formula; case; functional; remark; (0/-1) charge transition level above the VBM of 4H-SiC [eV]
Al_Si substitution at a Si dangling bond backed by two C and one N, near the interface of nitridated SiO2 on 4H-SiC(11-20); 0.7 Å deep in the 4H-SiC, measured from interface 2; TASK; "one site in one model; the same calculation in HSE06 missed its lab check"; 2.94